DFT results

At the r2SCAN+rVV10//rev-vdW-DF2 level, the decomposition of surface-bound RuO3 to surface-bound RuO2 and O on Ru(0001) with 5.9 coadsorbed I atoms per nm² (surface cell area 1.02 nm²) (remark: this method puts whole depositions too far uphill) shows a Δ_rE for separately adsorbed species of -1.39 eV.